{"compound": "AlAsBSb", "space_group": "R3m", "system": "external pressure of 4 GPa", "method": "HSEsol", "computed band gap [eV]": 0.0}
{"compound": "MoNbSe3Te", "space_group": "P3m1", "system": "under biaxial strain of -3% in the (0001) plane", "method": "rVV10", "volume [Å³ per atom]": 22}
{"compound": "C2HfNb2", "space_group": "Immm", "method": "MACE-MPA-0 (machine-learned potential)", "lowest optical phonon at the zone centre (negative if imaginary) [cm⁻¹]": 119.6}
{"compound": "SnZnZr2", "space_group": "I4/mmm", "system": "at the lattice parameters of MgZr2Sn", "method": "HSE06 hybrid DFT", "density of states within about 0.2 eV of the Fermi level [states/eV per atom]": 0.507, "mean Fermi velocity [10⁵ m/s]": 5.358}
{"compound": "AgPdZn2", "space_group": "Fm-3m", "method": "HISS", "volume [Å³ per atom]": 15}
{"compound": "MnTe4Zn3", "space_group": "P-42m", "system": "under biaxial strain of -1.6% in the (110) plane", "method": "DFT-LDA", "largest spin moment on one atom [μB]": 4.635}
{"compound": "Pd4S", "space_group": "P-42_1c", "method": "mBEEF", "density of states within about 0.2 eV of the Fermi level [states/eV per atom]": 0.507}
{"compound": "Hf5Pt3", "space_group": "P-4m2", "system": "uniaxially strained by +3% along [001]", "method": "HSE06 hybrid DFT", "volume [Å³ per atom]": 19}
{"compound": "Ag2F5Sc", "space_group": "Immm", "system": "external pressure of 6 GPa", "method": "HSE06 hybrid DFT", "computed band gap [eV]": 3.4}
{"compound": "BMn2", "space_group": "I4/mcm", "method": "DFT (PBEsol)", "lowest optical phonon at the zone centre (negative if imaginary) [cm⁻¹]": 243.6}
{"compound": "SrPbCdO2ICl", "space_group": "Cm", "method": "HSE06 hybrid DFT", "remark": "without LO-TO splitting", "highest zone-center phonon [cm⁻¹]": 510}
{"compound": "Au2CrO2", "space_group": "P-3m1", "system": "under biaxial strain of +1% in the (0001) plane", "method": "WC", "remark": "doubtful", "density of states within about 0.2 eV of the Fermi level [states/eV per atom]": 0.457}